Within rev-vdW-DF2, the band of the Si-H stretch of SiH bonded to two Cl and Si (one mode per cell) at the reacting site after the step SiHCl3(g) → SiHCl2* + Cl* (at two bonded surface atoms (bare Si and bare Si)) on otherwise H-covered Si(110) (1.3 nm² cell) (remark: not checked against measurements; the product may have lower forms) is found to have an infrared intensity (per cell, field normal to the surface) of 0.0 km/mol.

The band of the rock of CH3 bonded to N (mixed with the antisymmetric deformation of CH3 bonded to N; the highest in wavenumber of 3 such; one mode per cell) at the reacting site after the step O-H* + Mo(NtBu)2(NMe2)2 → O-Mo(NtBu)2(NMe2)* + HNMe2 on α-cristobalite SiO2(101) with 4.9 single silanols per nm² (1.6 nm² cell) was studied in rev-vdW-DF2 (remark: not checked against measurements; the product may have lower forms), where its infrared intensity (per cell, field normal to the surface) equals 8.3 km/mol.